When Ac₂CuTcO₆ in P2₁/c, No. 14 is calculated with r²SCAN, the density is 9.05 g cm⁻³, the energy above the convex hull of competing phases is -16 meV per atom and the atomisation energy per atom is 6.00 eV/atom.
When TlCaZrF7 in Cmcm is calculated with HSE06, the calculated minimum direct band gap is 6.78 eV.